DFT results

| formula | symmetry | system | functional | remark | work function φ [eV] |
|---|---|---|---|---|---|
| SrZnGa | P63/mmc | (11-20) surface, 4.5 Å film | hybrid DFT (HSE06) | doubtful | 3.06 |
| (11-20) LaY4Se5 surface | R-3m | thickness t = 4.0 Å | hybrid DFT (HSE06) | - | 2.88 |
| NiS2 | - | (100) slab, thickness ≈ 9 Å | hybrid DFT (HSE06) | - | 5.31 |
| (1 1 0) Co4Ga3Ge surface | P4/mmm | thickness t = 6.0 Å | DFT (PBEsol) | - | 4.90 |
| (1 1 0) Ti3Fe2Pd surface | P4/mmm | thickness t = 8.1 Å | hybrid DFT (HSE06) | - | 4.37 |
| (0 1 0) NiGeP3 surface | Cc | thickness t = 15.8 Å | hybrid DFT (HSE06) | - | 4.58 |
| (1 0 0) PtAg2 surface | P2/m | thickness t = 6.9 Å | DFT (r2SCAN) | - | 4.76 |
| LaPdAuSn2 | P4/nmm | (100) surface, 6.9 Å film | DFT (PBEsol) | - | 4.13 |
| (10-10) BaPdIn surface | P-62m | thickness t = 20.1 Å | DFT (PBEsol) | - | 2.25 |
| (10-10) BaRh2In surface | R-3m | thickness t = 6.7 Å | DFT (r2SCAN) | - | 3.21 |
| (10-10) PtTe surface | P63/mmc | thickness t = 7.3 Å | DFT (r2SCAN) | - | 4.71 |
| TiMoSe4 | - | As_Se (next to 1 Mo and 2 Ti) in a sheet, x_As = 4.17% | DFT (LDA) | - | 5.79 |
| (11-20) Ti2InN surface | R3m | thickness t = 9.1 Å | DFT (LDA) | - | 3.65 |
| (1 0 0) V4Cr5 surface | I4/mmm | thickness t = 8.6 Å | DFT (r2SCAN) | - | 3.91 |
| TaW4Mo4 | - | (100) slab, slab thickness of about 10 Å, indexed in the ordered cell, Mo atoms nearest the surface replaced with Ti | hybrid DFT (HSE06) | - | 3.67 |
| PtPd8Sn2 | - | (001) slab, thickness t ≈ 12 Å (ordered-cell indices) | HSE12s | - | 4.84 |
| Ba2LaAg6 | - | (10-10) slab, film thickness ca. 7 Å, Miller–Bravais indices {11-20} in the hexagonal parent, Au substitution at the outermost Ag positions | DFT (LDA) | - | 3.20 |
| ZrCu2Zn | Fm-3m | (110) surface, 6.5 Å film | DFT (r2SCAN) | - | 4.02 |
| (11-20) Ni3GeSi surface | P-6m2 | thickness t = 11.4 Å | hybrid DFT (HSE06) | - | 4.94 |
| (1 1 1) L12 Fe3Ni surface | - | thickness t = 8.0 Å | DFT (r2SCAN) | - | 5.08 |
| Hf3Te2 | I4/mmm | two-dimensional structure, 2 monolayers | r2SCAN+D3(BJ) | - | 4.02 |
| (10-10) Ti3ZnN surface | P63/mmc | thickness t = 14.7 Å | hybrid DFT (HSE06) | - | 4.32 |
| LaRhNiP2 | P4/nmm | (100) surface, 10.2 Å film | DFT (PBEsol) | - | 3.98 |
| Ru2CuAl3 | Pmma | (001) surface, 12.6 Å film | HSE12s | - | 4.78 |